Calculated properties

When HfZrVSe6 (R3) is calculated with vdW-DF, the average DOS within approximately ±0.2 eV of the Fermi level is 0.536 states/eV per atom, the spin polarisation in the vicinity of the Fermi level is 78.72 % and the max. atomic spin moment m_s is 1.345 μB.
When Al2S3 (aluminum sulfide) (I41md) is calculated with WC, the harmonic average of the effective mass of holes over crystal directions is 0.830 m_e.